Computed values

Sn-site Bi in free-standing 1T-SnSe2 single layer by hybrid DFT (HSE06) (remark: such values missed their lab check) -> transition level above valence band (+1/0) 0.59 eV, transition level below conduction band (+1/0) 0.94 eV, transition level relative to the vacuum level (+1/0) -5.99 eV, transition level above valence band (0/-1) 0.73 eV, transition level below conduction band (0/-1) 0.80 eV, transition level relative to the vacuum level (0/-1) -5.85 eV
H-terminated Si(110) (apart from the reaction site), band of the Si-H stretch of SiH2 bonded to two Si (2 modes per cell) at the reacting site before the step Si2H5* → SiH* + SiH4(g) (at two bonded surface atoms (Si-Si2H5 and Si-H)), A_cell = 1.3 nm² by r2SCAN+rVV10 -> harmonic wavenumber (intensity-weighted mean) 2192 cm-1, anharmonic wavenumber (Morse estimate) 2115 cm-1, harmonic wavenumber with D in place of H 1575 cm-1
MoCp(CO)2(NO) adsorbed on Mo(110) precovered with 11.4 H per nm², 1.75 nm² cell by optB88-vdW//rev-vdW-DF2 (remark: the same calculation in rev-vdW-DF2 missed its lab check on clean surfaces; an adsorbed state may be short-lived; it may split as it lands) -> change in adsorption energy from the clean surface (positive if weaker) 0.84 eV
single gas-phase pair of neutral Cl and Se atoms, lowest state found, positive when the dipole vector (− to +) points toward Se by scalar-relativistic r2SCAN -> dipole moment (0.5 Å apart) -0.22 D, dipole moment (0.6 Å apart) -0.43 D, dipole moment (0.7 Å apart) -0.26 D, dipole moment (0.8 Å apart) -0.21 D, dipole moment (0.9 Å apart) -1.02 D, dipole moment (1 Å apart) -1.22 D
indium gallium zinc oxide (InGaZnO4) (#10), Pt_Ga, cation-ordered cell, M = 1 μB at charge +2, M = 0 μB at charge +1 by r2SCAN + one-dimensional multiphonon theory with HSE06 coupling (remark: one charge would lose its carrier to a band; other routes probably dominate; depends on where the coupling is taken; such values missed their lab check badly, and real capture can be far faster) -> direct multiphonon capture cross-section at 300 K (electron capture at charge +2) 1.8e-20 cm²
gaseous InCl2I, name: dichloroiodoindium by ωB97M-V//ωB97X-D3(BJ) -> change in the cation's energy on relaxing from the neutral's geometry -0.50 eV, change in the anion's energy on relaxing from the neutral's geometry -1.30 eV
gaseous RuI3, name: ruthenium triiodide by ωB97M-V//ωB97X-D3(BJ) (remark: not checked against measurements) -> vertical ionization energy 8.68 eV, adiabatic electron affinity 3.98 eV
bare Rh(111) slab, As atom (bonded to 3 H, and to Rh of the surface) of intact adsorbed AsH3, areal coverage of 1.01 per square nanometer by RPBE ΔSCF on r2SCAN+rVV10 geometries (remark: its lab check passed, but had no case like this; its calibration, in a metal, may not carry over; at best metastable, as a reacted form is lower) -> core-level As 3d5/2 binding energy (from the Fermi level, calibrated to one measured line) 42.48 eV
formation of IrH(CH2CHCH2)(NH2)(CO)2 from Ir(CH2CHCH2)(CO)2 and NH3 by gas-phase oxidative addition by ωB97M-V//ωB97X-D3(BJ) (remark: this method missed its lab check on transition metals' reaction enthalpies; a species has a lower, rearranged form) -> reaction enthalpy at 298 K 41.7 kJ/mol, Gibbs energy of reaction at 100 °C and 1 bar 99.2 kJ/mol, Gibbs energy of reaction at 200 °C and 1 bar 114.5 kJ/mol, Gibbs energy of reaction at 300 °C and 1 bar 129.5 kJ/mol, Gibbs energy of reaction at 400 °C and 1 bar 144.3 kJ/mol
biaxially strained (−3.0%) clean Si(001)-(2×1), reaction Sn (adatom) + Si (top layer) → Sn (top layer) + Si (adatom) (an adatom's exchange into the top layer), lateral cell area of 2.22 nm² by transition-state theory on rev-vdW-DF2//r2SCAN+rVV10 (remark: not checked against measurements) -> log10 of the rate constant of crossing the barrier in s⁻¹ (400 °C) 2.2, log10 of the rate constant of crossing the barrier in s⁻¹ (600 °C) 4.7, log10 of the rate constant of crossing the barrier in s⁻¹ (800 °C) 6.2, log10 of the rate constant of crossing the barrier in s⁻¹ (1000 °C) 7.2
SiH2OC(CH3)(CHC(CH3)(O)) adsorbed on Ru/Si-terminated CsCl-type RuSi(110) by r2SCAN+rVV10//rev-vdW-DF2 (remark: the same calculation in rev-vdW-DF2 missed its lab check) -> formation energy (against CH4(g), H2O(g), SiH4(g) and H2(g)) 3.61 eV
amorphous 10:1:1 indium-gallium-zinc oxide, O atom (bonded to 3 In; 3.59 Å from the defect) at an O vacancy (charge 0; the missing O was bonded to 3 In; nearest metals In at 1.3 Å, In at 1.9 Å, In at 2.5 Å, In at 3.6 Å and In at 3.6 Å) by DFT (r2SCAN) (remark: such values missed their lab check; a learned potential made the glass; includes a lasting rearrangement of the glass) -> quadrupole coupling C_Q of ¹⁷O 4.76 MHz, field-gradient asymmetry η 0.70
Ni in place of one Ru atom in the top plane of the stepped Ru(10-15) surface by RPBE on rescaled rev-vdW-DF2 geometries (remark: the same calculation in rev-vdW-DF2 missed its lab check on pure metals) -> substitution energy (Ni taken from ferromagnetic solid Ni, Ru returned to solid Ru) -0.27 eV, segregation energy (from the like site 3.9 Å deep, negative if this site is favored) -0.61 eV
the gas-phase dissociative ionization e⁻ + MoH(CO) → Mo(CO)⁺ + H + 2 e⁻ by B2GP-PLYP-D3(BJ)//ωB97X-D3(BJ) (remark: not checked against measurements) -> thermochemical threshold energy at 0 K 9.03 eV
Ga_i in amorphous W2N, initial guess: largest voids, structure relaxed, mean across sites by DFT (r2SCAN) (remark: a learned potential made the glass) -> Bader charge of Ga (at rest) 0.33 e, Bader volume of Ga (at rest) 13.0 Å³, magnetic moment of Ga (at rest) 0.0 μB, distance from Ga to its nearest atom (at rest) 2.07 Å
amorphous SiO2 with 4.1 OH per nm², reaction O-H* + Hf(MeCp)2Me(OMe) → O-Hf(MeCp)2Me* + MeOH (Hf(MeCp)2Me(OMe) = methoxo(methyl)bis(methylcyclopentadienyl)hafnium) at a full inhibitor layer of bis(dimethylamino)dimethylsilane (bound by SiMe2(NMe2)2 + H* → SiC4H12N* + C2H7N; 2.1 per nm²), 1.45 nm² cell, gas at 10 Pa by transition-state theory on rev-vdW-DF2//r2SCAN+rVV10 (remark: not checked against measurements; one patch of a glass that a learned potential made; the slab has a lower form; with estimated vibrations) -> log10 of the rate constant of the reaction from the adsorbed state in s⁻¹ (250 °C) -7.3
zinc-blende GaAs (F-43m), Si on Ga's site next to a vacancy of As, net spin 0 μB at charge +2 and 1 μB at charge +1, in a metastable form at charge +2 by DD-r2SCAN + one-dimensional multiphonon theory with HSE06 coupling (remark: one charge is never the lowest (negative U); the pair isn't bound at some charges; one vibration describes it poorly; such values missed their lab check badly, and real capture can be far faster) -> direct multiphonon capture cross-section at 300 K (hole capture at charge +1) 1.1e-15 cm²
single bismuth atom on the (110) face of tungsten, no chemical reaction with the support by r2SCAN+rVV10 (remark: this method missed its lab check) -> binding energy against the free atom (positive if bound) 4.44 eV
a 5-layer stack of BN in Ab Bc Ab Ba Ac stacking, sites lettered from the bottom, anions in capitals by HSE06 on r2SCAN+rVV10 geometries (remark: not checked against measurements) -> valence band maximum relative to the vacuum above (at K) -6.513 eV, share of the valence band maximum on layer 1 from the bottom 98 %, share of the valence band maximum on layer 2 from the bottom 0.00 %, share of the valence band maximum on layer 3 from the bottom 2 %, share of the valence band maximum on layer 4 from the bottom 0.00 %, share of the valence band maximum on layer 5 from the bottom 0.00 %
a free-standing (10-10) film of 6 cation layers cut from wurtzite (P63mc) GaN, 2×1 cell, with 5 H2O taken up on each face per 33 Å² cell by PBEsol on r2SCAN+rVV10 geometries (remark: the same calculation in r2SCAN+rVV10 missed its lab check) -> surface energy (mean of both faces, relative to the crystal and free H2O at 0 K) -1.5 J/m², energy change from the bare film (per H2O taken up, negative if favorable) -1.362 eV
hydroxylated monoclinic HfO2(-111), with 2.3 terminal OH and 2.3 bridging OH per nm², surface Hf atom (bonded to 6 O, and to C of the adsorbate; 1.6 Å below the adsorbate-free surface's top heavy atom) beside intact adsorbed AlEt3, coverage 0.76 per nm² by r2SCAN ΔSCF on r2SCAN+rVV10 geometries (remark: its lab check passed, but had no case like this; a bond of the surface opens; less sure for a transition metal in a compound) -> core-level Hf 4f7/2 binding-energy shift (relative to the substrate's own line) 0.03 eV, initial-state part of the Hf 4f7/2 shift (relative to the substrate's own line) 0.06 eV, final-state (screening) part of the Hf 4f7/2 shift (relative to the substrate's own line) -0.03 eV
single gas-phase pair of neutral He and Ta atoms, lowest electronic state found, unrestricted calculation by scalar-relativistic r2SCAN -> net number of unpaired spins (0.35 Å apart) 5, net number of unpaired spins (0.4 Å apart) 5, net number of unpaired spins (0.45 Å apart) 3, net number of unpaired spins (0.5 Å apart) 3, net number of unpaired spins (0.6 Å apart) 3, net number of unpaired spins (0.7 Å apart) 3
amorphous 1:1:4 indium-gallium-zinc oxide, O atom (neighbours Zn at 1.88 Å (which has 4 O), Zn at 1.92 Å (4 O), In at 2.27 Å (6 O), Zn at 2.47 Å (4 O); 2.57 Å from the defect) at an O vacancy holding one H (charge -1; as H on metal; the missing O was bonded to 4 Zn; nearest metals Zn at 1.1 Å, Zn at 1.6 Å, Zn at 2.2 Å, Zn at 3.2 Å and Zn at 3.3 Å) by DFT (r2SCAN) (remark: such values missed their lab check; a learned potential made the glass; metals trap two of the electrons, and in HSE06 such forms are almost never as stable as charge +1; includes a lasting rearrangement of the glass) -> quadrupole coupling C_Q of ¹⁷O -1.09 MHz, field-gradient asymmetry η 0.34
substrate-free Hf0.5Zr0.5O2 film 12 cation layers thick, cut parallel to the (100) plane of the tetragonal P42/nmc crystal, indices based on a 3.6 × 3.6 × 5.2 Å unit cell, layered Hf/Zr ordering, bare surfaces by PBEsol on r2SCAN+rVV10 geometries (remark: not checked against measurements) -> energy of the crystal that it was cut from relative to the bulk monoclinic (P21/c) phase 106.7 meV per cation
non-crystalline Ta2O5 with 4.7 surface OH groups per square nanometer, (cyclopentadienyl)trimethoxohafnium adsorbed, slab cell with a surface area of 1.27 nm² by rev-vdW-DF2//r2SCAN+rVV10 (remark: not checked against measurements; includes a rearrangement of the surface; one patch of a glass that a learned potential made; the slab has a lower form) -> molecular adsorption energy (negative if bound) -1.82 eV
the gas-phase reaction Zr(OEt)4 + H2O → Zr(OH)(OEt)3 + EtOH by ωB97M-V//PBE0-D3(BJ) (remark: not checked against measurements) -> reaction enthalpy at 298 K 9.8 kJ/mol, Gibbs energy of reaction at 298 K and 1 bar -5 kJ/mol, Gibbs energy of reaction at 500 K and 1 bar -17 kJ/mol, Gibbs energy of reaction at 700 K and 1 bar -30 kJ/mol
amorphous In-Zn oxide (In:Zn = 1:3), O atom (bonded to 4 Zn at 1.93 to 2.04 Å), defect-free, quenched sample 4 by HSE06 on r2SCAN geometries (remark: such values missed their lab check; a learned potential made the glass; the sign means little, as η is near 1) -> quadrupole coupling C_Q of ¹⁷O 1.48 MHz
dissociative electron attachment to gas-phase PtS2 yielding S⁻ and PtS by B2GP-PLYP-D3(BJ)//ωB97X-D3(BJ) (remark: not checked against measurements) -> thermochemical threshold energy at 0 K 1.29 eV
gas-phase reaction AlH2(acac) → AlH2 + acac, acac: acetylacetonate by a collision-limit estimate on ωB97M(2)//PBE0-D3(BJ) with Lindemann falloff (remark: not checked against measurements) -> log10 of an upper bound on the rate constant in s⁻¹ (300 °C, in 100 Pa of N2) -32.1
SiH2F adsorbate on IrSi(011) with Si termination, indexed with axes b < a < c by rev-vdW-DF2 (remark: this method missed its lab check; some starts fell apart, so it may be short-lived) -> formation energy (against HF(g), SiH4(g) and H2(g)) -2.66 eV
O-site N in amorphous In-Ga mixed oxide ([In]:[Ga] = 2:1), on a fourfold-coordinated O site with In neighbors at 2.12, 2.15, 2.24 and 2.26 Å in the defect-free host by DFT (r2SCAN) (remark: a learned potential made the glass; not checked against measurements, and a related check on crystals missed; a single hole may be bound too weakly; one site in one model) -> transition level below conduction band (+1/0) 0.18 eV, transition level below conduction band (0/-1) 0.25 eV, transition level above valence band (+1/0) 1.20 eV, transition level above valence band (0/-1) 1.13 eV
3-atom Ru cluster on TiN(111), with a full layer of O in the places of the next N, and H on one O in three, no chemical reaction with the support by RPBE (remark: the same calculation in r2SCAN+rVV10 missed its lab check; rests on an intact structure that is metastable against reacting with the surface; its magnetic state differs between methods; an idealized termination) -> energy of the heaped or upright form less the flat-lying form -1.38 eV